DFT results

Within r2SCAN+rVV10 with HSE06 band edges, CaO2(001) grown on WSe2(0001) is found to have a valence offset (film less substrate) of -1.54 eV and a conduction offset (film less substrate) of 2.15 eV. R-3 Zn2SiO4(21-31) on R-3m GeSb2Te4(0001) was studied in r2SCAN+rVV10 with HSE06 band edges, where its valence offset (film less substrate) equals -2.62 eV and its conduction offset (film less substrate) equals 2.00 eV.